When a Sb-on-Zn substitution in Sr₂ZnO₂I₂ [C2/m, monoclinic] (1 of 6 replaced) is calculated with r2SCAN meta-GGA (remark: doubtful), the calculated largest spacing between adjacent energy levels near the Fermi level is 0.947 eV. When the (11-20) surface of La2SbSe [R-3m] (4.4 Å film) is calculated with HSEsol (remark: doubtful), the density of states N(E) averaged over approximately E_F ± 0.2 eV is 0.577 states/eV per atom. We ran r2SCAN meta-GGA on a neutral native Hf interstitial in Hf₅Ga₂N₃ [R3̄m, rhombohedral] (vs. pure elements, 40 atoms/cell) and found that its formation energy E_f is 2.3 eV. We ran r2SCAN+SOC on the neutral H interstitial in Pt₂NiCuAl₂ [R3m, rhombohedral] (vs. pure elements, 24 atoms/cell) (remark: doubtful: it includes the strain energy of another functional's geometry) and found that its formation energy E_f is 0.1 eV.